- rutile SnO2 (P42/mnm), Al on Sn's site next to Al on Sn's site, charge 0, spin 1, about C1 symmetry, nucleus: Sn with 6 O at 2.06 to 2.10 Å, 3.54 Å from the atom with the most spin: PBEsol on HSE06 geometries (remark: not a gapped ground state in this method; the isotropic part lacks core polarization) isotropic ¹¹⁹Sn hyperfine coupling constant A_iso 32.9 MHz, A_dip(¹¹⁹Sn) (A∥ = A_iso + 2A_dip) -0.32 MHz